First-principles data

crystal & space group & case & functional & remark & WF [eV] \\
\hline
Cu (copper) & Fm-3m, No. 225 & (11 -1 1) face, unreconstructed, vicinal to (100) & PBEsol & not checked against measurements & 4.6 \\